Simulation summary

Formula & Symmetry & System & Functional & Remark & True stress σ at a tensile strain of 5% [GPa] & True stress σ at a tensile strain of 7.5% [GPa] & True stress σ at a tensile strain of 8.1% [GPa] & True stress σ at a tensile strain of 8.8% [GPa] & True stress σ at a tensile strain of 9.3% [GPa] & True stress σ at a tensile strain of 10% [GPa] \\
\hline
Ni₃Si & Pm3̄m & L12 structure, in tension along [110], other stresses relaxed & r2SCAN & past the first instability in r2SCAN & 11.8 & 14.7 & 15.2 & 15.4 & 15.5 & 15.4 \\